DFT results

InAlN2 (space group P3m1), (11-20) surface, 6.7 Å film / r2SCAN meta-GGA / E<sub>vac</sub> − E<sub>CBM</sub>: 4.15 eV
tetragonal LaIrIn<sub>5</sub> (space group #123), Pt substitutional on Ir, 1 in 4 / DFT (PBEsol) / mean density of states in a window of roughly ±0.4 eV centred on E<sub>F</sub>: 0.382 states/eV per atom
hcp Al (space group #194), neutral interstitial H atom, 48-atom cell / r2SCAN meta-GGA (remark: doubtful) / mean density of states in a window of roughly ±0.4 eV centred on E<sub>F</sub>: 0.403 states/eV per atom
YScIn2N4 (space group R3m), O substituting for N (next to 3 In and 3 Sc), 6.25% O / SCAN / calculated largest energy gap near the Fermi level: 1.477 eV / calculated electronic gap between occupied and empty levels: 0.000 eV
monoclinic Li<sub>2</sub>TeO<sub>3</sub> (space group #15), sheet, 2 layers / MACE-MPA-0+D3(BJ) (machine-learned potential) / energy of cleavage: 0.39 J/m^2
Mg7CdZn2S6Se4 (space group P1) / r2SCAN meta-GGA / hole conductivity effective mass (directional harmonic mean): 0.816 m₀ / mixing energy relative to Cd<sub>4</sub>ZnS<sub>3</sub>Se<sub>2</sub> and Mg<sub>4</sub>ZnS<sub>3</sub>Se<sub>2</sub> in the Imm2 structure: -2.048 meV per atom
rhombohedral CoAg (space group #166), (11-20)-oriented surface, 5.4 Å film / DFT (PBE) / mean density of states in a window of roughly ±0.2 eV centred on E<sub>F</sub>: 1.249 states/eV per atom / electron spin polarization in an energy window around E<sub>F</sub>: -72.07 % / maximum spin magnetic moment on a single atom: 1.891 Bohr magnetons
monoclinic Mg<sub>3</sub>Zn<sub>5</sub>Te<sub>8</sub> (space group #8) / DFT (PBE) / heat of formation: -0.60 eV per atom